formula, symmetry, case, method, κL along a in a single 100 nm grain [W/mK], intragrain lattice thermal conductivity along b for a grain size of 100 nm [W/mK], c-axis lattice thermal conductivity of a single 100 nm grain [W/mK]
monoclinic BaN, No. 12, 300 K, r2SCAN+rVV10, 1.3, 2.5, 1.7
orthorhombic Li2Si2O5, No. 60, 600 K, r2SCAN, 3.1, 3.9, 3.0